DFT results

Formula; Symmetry; Functional; Energy above the ground-state hull [meV/atom]; Atomisation energy per atom [eV/atom]; Calculated density [g/cm^3]
rhombohedral Li3PaNp3S8; R-3m; r2SCAN; 48; 5.08; 5.78